Calculated properties

According to r²SCAN+U, a neutral Al vacancy in AlCrW2O8 (P2/c) has a total magnetic moment change ΔM upon vacancy formation of 1 Bohr magnetons. At the r²SCAN+rVV10 level, the point defect V_Se⁰ in triclinic Au₃Te₆Se₄ (P1̄) shows a total magnetic moment change ΔM upon vacancy formation of 0.00 Bohr magnetons. At the DFT-r2SCAN level, a neutral K vacancy in K2Cd(SeO4)2·2H2O (P-1) shows a total magnetic moment change ΔM upon vacancy formation of 0.94 Bohr magnetons. At the DFT-r2SCAN level, a neutral Pt vacancy in Mg2Pt (Fd-3m) shows a total magnetic moment change ΔM upon vacancy formation of 0.00 Bohr magnetons.